First-principles data

formula & symmetry & method & calculated direct band gap [eV] & median photon energy of the optical transitions [eV] \\
\hline
Ni$_{2}$Se$_{3}$ & Cmcm & B3PW91 & 1.750 & 3.765 \\